Simulation summary

Pd<sub>8</sub>AuIn<sub>2</sub> (Immm), (001)-oriented surface, thickness t = 12.0 Å
functional: PET-OMat-S (machine-learned potential)
surface formation energy: 1.31 J/m2

AgF3 (Pnma), (100) surface, 8.6 Å film
functional: WC
remark: doubtful: it includes the strain energy of another functional's geometry
surface formation energy: 0.42 J/m2

ScZnSn (Pnma), (010)-oriented surface, thickness t = 8.6 Å
functional: vdW-DF2
remark: doubtful: it includes the strain energy of another functional's geometry
surface formation energy: 0.46 J/m2

La<sub>2</sub>InGa (P4/mmm), (110)-oriented surface, thickness t = 8.0 Å
functional: PET-OMat-S (machine-learned potential)
surface formation energy: 0.75 J/m2

ZnSnAsSb (Cc), (010) surface, 12.9 Å film
functional: HSE06
surface formation energy: 0.54 J/m2

YCuS2 (P212121), (001) surface, 12.4 Å film
functional: PET-OMat-S (machine-learned potential)
surface formation energy: 0.49 J/m2

MnRh5In4 (P4/mmm), (101) surface, 9.3 Å film
functional: HSE06
remark: doubtful: it includes the strain energy of another functional's geometry
surface formation energy: 2.02 J/m2

TaV<sub>2</sub>Ge<sub>6</sub> (C222), (001)-oriented surface, thickness t = 19.8 Å
functional: PBEsol
surface formation energy: 1.77 J/m2

Pt2CuGa (I4/mmm), (100) surface, 4.0 Å film
functional: LDA
remark: doubtful: it includes the strain energy of another functional's geometry
surface formation energy: 2.28 J/m2

Nb<sub>5</sub>Mo<sub>4</sub> (P-3m1), (0001)-oriented surface, thickness t = 8.3 Å
functional: PBEsol
surface formation energy: 2.85 J/m2

La<sub>2</sub>AgF<sub>8</sub> (C2/m), (010)-oriented surface, thickness t = 5.6 Å
functional: r2SCAN
surface formation energy: 0.48 J/m2

La3Co2Ge4 (C2/m), (010) surface, 8.3 Å film
functional: r2SCAN
remark: doubtful: it includes the strain energy of another functional's geometry
surface formation energy: 1.31 J/m2